Formula; Symmetry; Case; lab value; Theory; Remark; Result
F on O's site in amorphous In-Ga-Zn oxide (In:Ga:Zn = 4:2:3); -; at an O site originally bonded to Ga at 1.88 Å, Zn at 2.05 Å, Zn at 2.06 Å, In at 2.41 Å; -; HSE06 (relaxed in HSE06); "a learned potential made the glass; not checked against measurements; one site in one model"; trap depth Ec − Et (+1/−1) -0.56 eV
Al(CH3)3* + TaF5* -> Al(CH3)3F* + TaF4* on Al-terminated Al3Ta (110); -; -; -; RPBE//rev-vdW-DF2; this method puts whole depositions too far uphill; ΔE of reaction with adsorbates at infinite separation -0.45 eV
gaseous RuF5⁻; -; quintet, anion of: ruthenium pentafluoride; -; ωB97X-D3(BJ); a ground state's spin is unsure; "Ru partial atomic charge (Hirshfeld) 0.76 e; lowest net atomic charge on F from Hirshfeld population analysis -0.40 e; maximum F partial atomic charge (Hirshfeld) -0.34 e; Hirshfeld spin on Ru 3.06; lowest Hirshfeld atomic spin density among the F atoms 0.16; max. Hirshfeld spin on any one F atom 0.31"
Si-Si scission by F⁻(aq) (Si model cluster: Si(OH)F2-SiH3); -; explicit solvation by 3 further H2O, 1 mol dm⁻³ etchant, by an associative mechanism; -; ωB97M-V/SMD//B3LYP-D4; this method missed its lab check; "Gibbs free energy of the reactant complex relative to the separated reactants at 25 °C 13.5 kJ/mol; ΔG(INT1, adduct) at 25 °C relative to separated reactants -10.5 kJ/mol; ΔG_TS2 (Si-Si breaking, T = 25 °C, relative to the free reactants) 61.2 kJ/mol; Gibbs free energy of the second intermediate (bond cleaved, new group on the central atom) relative to the separated reactants at 25 °C 45.0 kJ/mol; Gibbs free energy change at 25 °C from the separated reactants to the third transition state (2 H transfers) 46.2 kJ/mol; G_rel of the product complex (25 °C, reference: infinitely separated reactants) -124.8 kJ/mol"
antipolar orthorhombic (Pbca) Hf0.5Zr0.5O2 with Sr on 3.12% of the cation sites and compensating vacancies on 1.56% of the O sites; -; stress-free, one quasi-random Zr16Hf15SrO63 cell; -; HSE06 on r2SCAN+rVV10 geometries; not checked against measurements; "highest occupied electronic level measured from that of the polar Pca2_1 structure, with energies lined up at the anions -0.11 eV; conduction band minimum relative to that of the polar Pca21 phase (aligned at the anions) 0.33 eV"
aqueous C4H6NO4⁻ ion; -; "singlet, protonated at amine N; ligand, in any protonation state: iminodiacetate"; -; ωB97M-V/SMD//B3LYP-D4 with no outer waters; -; "ε_HOMO -9.853 eV; E(LUMO) (may correspond to a diffuse state) 1.024 eV; solvation energy from a continuum solvent model -327.4 kJ/mol; electric dipole moment with respect to the center of mass 8.07 D"
Si2N2O; #36; N vacancy defect, M_tot = 0 μ_B at q = -1, M_tot = 1 μ_B at q = -2; -; HISS + one-dimensional multiphonon theory with HSE06 coupling; such values missed their lab check badly, and real capture can be far faster; direct multiphonon electron capture cross-section at 300 K, charge state -1 1.5e-18 cm²
amorphous In-Ga-Zn oxide (In:Ga:Zn = 2:1:1); -; "O atom (bonded to 4 In; 2.96 Å from the defect) at interstitial H (charge +1; as a hydroxyl; nearest metals Zn at 2.3 Å, In at 2.6 Å, In at 2.7 Å, In at 2.9 Å and In at 2.9 Å)"; -; DFT (r2SCAN); "not checked against measurements; a learned potential made the glass; without the cell's charged background, about 0.2 eV higher per unit of positive charge; with the core hole its sign may differ"; "O 1s XPS binding energy shift (initial-state approximation) referenced to the mean of all O sites in the defect-free film 0.15 eV; initial-state O 1s core-level binding energy shift relative to the same atom in the defect-free structure 0.08 eV"
the gas-phase dissociative electron attachment e⁻ + TiCl3Br → TiCl2Br⁻ + Cl; -; -; -; CCSD(T)//ωB97X-D3(BJ); "not checked against measurements; a large triples correction"; 0 K thermochemical threshold energy 1.93 eV
gas-phase dissociative electron attachment e⁻ + triazole → C2H2N3⁻ (SMILES C1=NC=N[N]1) + H; -; parent molecule: 1,2,4-triazole; -; PBE0-D3(BJ)//ωB97X-D3(BJ); not checked against measurements; 0 K thermochemical threshold energy 1.33 eV
gaseous BMe2Br; -; name: bromodimethylborane; -; CCSD(T)//ωB97X-D3(BJ); -; "IE_v 10.31 eV; IE_ad 10.17 eV"
a-InGaZnO4 (low density, 5.53 g/cc); -; O atom (bonded to 2 Ga and 1 Zn at 1.83 to 1.93 Å), defect-free, melt-quenched sample 1; -; r2SCAN with semicore states; "such values missed their lab check; a learned potential made the glass"; C_Q(¹⁷O) 5.57 MHz
Sn_Ga near the interface of an a-SiO2 layer on a-InGaZnO4 (model #2); -; 6.3 Å from interface 1 on the amorphous InGaZnO4 side; -; HISS; "one site in one model; shallow levels aren't counted"; charge state stable throughout the band gap of amorphous InGaZnO4 1 e
hydrogen interstitial (H_i) in amorphous In-Zn oxide with In:Zn = 5:1; -; -; -; HISS; "a learned potential made the glass; not checked against measurements; some of its traps are shallow in r2SCAN, and may ionise in a larger cell"; std. dev. over samples of the +1/-1 transition energy level, most stable site for each charge 0.28 eV
Pca2₁ ZrO2 with 6.25% Al on cation sites and 3.12% F on anion sites; -; all stresses relaxed to zero, one SQS model Zr30Al2O62F2, homogeneous (not domain-wall) switching with polar and spacer layers swapped; -; HSE06 on r2SCAN+rVV10 geometries; not checked against measurements; polarization switching barrier 39.6 meV per formula unit
a shorted capacitor of polar (Pca21) Hf0.5Zr0.5O2 (111) between Ru(0001) electrodes; -; 6 cation planes thick, ordered alloy, hcp Ru strained to fit the film, abrupt single-domain model, polarization counted from cubic fluorite, with 1/2 O added for each outermost cation at its top interface, polarized toward the top interface; -; PBEsol on r2SCAN+rVV10 geometries; the same calculation in HSE06 missed its lab check; "conduction-band offset from the electrode Fermi level (P away from the interface) 1.62 eV; electron Schottky barrier height with polarization pointing toward the interface 2.11 eV; p-type Schottky barrier with polarisation pointing away from the interface 2.41 eV; Schottky barrier for holes ΦBp (P toward the contact) 1.92 eV"
9R Li; R-3m; -; Li (phase not stated): electron–phonon coupling constant 0.25 (point-contact (transport-like) lambda, free-electron model, point-contact spectroscopy); DFT (r2SCAN); not checked against measurements; "EPC constant λ 0.375; a-axis transport EPC constant 0.388; λtr along the c axis 0.384; logarithmically averaged phonon energy ħω_log 20.1 meV"
Al-terminated θ-CuAl2(100) under a thin melt-quenched SiO2 layer; -; 39 added atoms per nm², averaged over 2 structures, slab cut so its surface layer lies 1.09 Å above the subsurface (Al) layer, lateral cell area 115 Å²; -; LAK + Boltzmann transport; "the same calculation in r2SCAN missed its lab check on pure metals; a learned potential made the layer; the bare face reconstructs in this cell"; "diffuse scattering fraction 1 - p (0 for specular scattering) 0.811; current-direction-averaged slope of film resistivity versus inverse thickness per surface, thick-film limit 12.06 μΩ cm nm; (ρ − ρ_bulk)·d per surface of a thick film, current parallel to [001] 10.61 μΩ cm nm; (ρ − ρ_bulk)·d per surface of a thick film, current parallel to [010] 13.52 μΩ cm nm"
gas-phase reaction SnF4(thf) → SnF4 + THF; -; thf: tetrahydrofuran; -; a collision-limit estimate on CCSD(T)//PBE0-D3(BJ); not checked against measurements; "log10 of the upper limit to the high-pressure-limit rate constant (s⁻¹) at 200 °C 6.6; log10 of the upper limit to the high-pressure-limit rate constant (s⁻¹) at 300 °C 8.5; log10 of the upper limit to the high-pressure-limit rate constant (s⁻¹) at 400 °C 9.9"
the gas-phase reaction Hf(NEt2)4 + HF → HfF(NEt2)3 + HNEt2; -; -; -; transition-state theory on ωB97M(2)//PBE0-D3(BJ); "not checked against measurements; the reactants first form a complex; the barrier from the reactants' complex may be much higher"; "log10 of the pseudo-first-order rate constant in s⁻¹ at 100 Pa of co-reactant and 200 °C 6.0; log10 of the pseudo-first-order rate constant in s⁻¹ at 100 Pa of co-reactant and 300 °C 5.3; log10 of the pseudo-first-order rate constant in s⁻¹ at 100 Pa of co-reactant and 400 °C 4.8"
InEt3 adsorbed on hydroxylated wurtzite ZnO(0001), with 5.6 bridging OH per nm²; -; 0.92 intact molecules per nm²; -; HSE06-D3//r2SCAN+rVV10; "not checked against measurements; the slab has an unscreened polarization field; at best metastable, as a reacted form is lower in r2SCAN+rVV10; a bond of the surface opens"; E_ads (negative for stable adsorption) -1.88 eV
0.781 at.% As-substituted Ge (Fd-3m, impurity density 3.4×10²⁰ cm⁻³); -; host at its undoped r2SCAN lattice constants, with an ordered array of neutral impurities; -; DFT (r2SCAN); rough, as the carriers share unlike valleys; "mean stress-free linear lattice strain 0.099 %; fractional lattice constant change divided by dopant number density 2.89 Å³"
Ni5Al3; Cmmm; with the a axis shorter than b; -; RPBE; not checked against measurements; "Schottky disorder energy per formula unit, well-separated vacancies 8.69 eV; E_f of an antisite pair at infinite separation 0.83 eV; nickel vacancy-interstitial pair formation energy, defects far apart 4.29 eV; aluminum vacancy-interstitial pair formation energy, defects far apart 5.38 eV"
alpha-quartz SiO2; -; K interstitial, spin-polarized, total moment 1 μB at charge state 0 and 0 μB at charge state -1, not the lowest-energy structure but a metastable one at charge state 0; -; DFT (r2SCAN); "one charge is never the lowest (negative U); such barriers missed their lab check, and real ones can be far lower"; "classical electron trapping barrier from configuration-coordinate potential energy curves, defect charge 0 before capture 0.01 eV; non-radiative electron-capture barrier by Marcus theory, starting from charge state 0 0.00 eV; classical barrier to hole trapping by the defect in charge state -1, from configuration-coordinate curves 1.68 eV; non-radiative hole-capture barrier by Marcus theory, starting from charge state -1 0.75 eV"